DFT results

Compound & Case & Theory & Remark & Result \\
\hline
AlAs (F-43m) with Te on 3.12% of the As sites (6.8×10²⁰ cm⁻³) & periodic array of neutral dopants, at the undoped r2SCAN lattice, no spin-orbit coupling & r²SCAN & the same calculation in HSE06 missed its lab check & calculated E$_g$(charged) − E$_g$(neutral) for the undoped host with as many extra electrons in jellium -0.010 eV; m*$_{opt}$ (undoped host + jellium, same electron concentration) 0.408 m0; unscreened ħω_p (undoped host, same electron count, jellium background) 1.52 eV \\
crystalline AlP (F-43m) containing 6.25 Zn_Al impurities per hundred Al sites (1.5×10²¹ cm⁻³) & periodically doped with neutral impurities, r2SCAN cell parameters from before doping, excluding SOC & r²SCAN & the same calculation in HSE06 missed its lab check & calculated shift in band-gap energy when the undoped host is given as many holes, balanced by a uniform negative background charge 0.053 eV; hole effective mass from the plasma frequency (undoped host in jellium, same p) 0.672 m0; bare plasma energy of the undoped host with the same number of holes in jellium 1.77 eV \\
GaSb (F-43m) with Ge on 6.25% of the Sb sites (1.1×10²¹ cm⁻³) & periodic array of neutral dopants, at the undoped r2SCAN+rVV10 lattice, no spin-orbit coupling & r²SCAN & the same calculation in HSE06 missed its lab check & calculated shift in band-gap energy when the undoped host is given as many holes, balanced by a uniform negative background charge 0.001 eV; absorption-edge blueshift for the pristine host with as many holes and a uniform compensating background 0.710 eV; hole effective mass from the plasma frequency (undoped host in jellium, same p) 0.350 m0; bare plasma energy of the undoped host with the same number of holes in jellium 2.08 eV \\
AlAs (F-43m) with S on 6.25% of the As sites (1.4×10²¹ cm⁻³) & periodic array of neutral dopants, at the undoped r2SCAN lattice, no spin-orbit coupling & HSE06 on r2SCAN geometries & this method missed its lab check & calculated E$_g$(charged) − E$_g$(neutral) for the undoped host with as many extra electrons in jellium -0.069 eV; m*$_{opt}$ (undoped host + jellium, same electron concentration) 0.417 m0; unscreened ħω_p (undoped host, same electron count, jellium background) 2.13 eV \\